Calculated properties

| Crystal | Symmetry | Functional | Computed Eg (direct) [eV] |
|---|---|---|---|
| rhombohedral KHCl2 | R-3m, rhombohedral | r2SCAN meta-GGA | 6.134 |